PBEsol on HSE06 geometries predicts that the model's 15 Al atoms bonded to four N in the Al0.25Ga0.75N in a stack of Al2O3 on (0001)-oriented Al0.25Ga0.75N (remark: atoms' shifts narrowly missed their lab check; one small model of the interface; the glass has partly ordered; the frozen core made Al's shifts 12% off in test molecules) has a mean initial-state Al 2p BE shift vs. the mean line inside the Al0.25Ga0.75N of 0.00 eV, a minimum initial-state Al 2p core-level shift relative to the mean line inside the Al0.25Ga0.75N of -0.08 eV and a maximum initial-state chemical shift of the Al 2p binding energy from its average inside the Al0.25Ga0.75N of 0.19 eV.

PBEsol on HSE06 geometries gives the model's 3 Al atoms bonded to three O and one N in the amorphous Al2SiO5 in a stack of Al2SiO5 on (0001)-oriented GaN (remark: atoms' shifts narrowly missed their lab check; one small model of the interface; the frozen core made Al's shifts 12% off in test molecules) a mean initial-state Al 2p binding energy shift relative to the average in the amorphous Al2SiO5 interior of -0.72 eV, a lower end of the range of initial-state Al 2p binding energy shifts from the average line inside the amorphous Al2SiO5 of -1.08 eV and an Al 2p ΔBE_max (initial state, vs. a-Al2SiO5 interior mean) of -0.53 eV.

PBEsol on r2SCAN geometries gives the model's 4 Al atoms bonded to seven Ti and one O in the electrode in a stack of monoclinic HfO2(001) between Ti3AlC(001) electrodes (remark: atoms' shifts narrowly missed their lab check; one small model of the interface; the stack's own moments are left out; the frozen core made Al's shifts 12% off in test molecules) a mean Al 2p binding energy minus its electrode-interior mean in the initial-state picture of 0.57 eV, a minimum initial-state contribution to the Al 2p binding-energy shift, measured from the mean line inside the electrode of 0.50 eV and a max. initial-state Al 2p BE shift vs. the mean BE inside the electrode of 0.68 eV.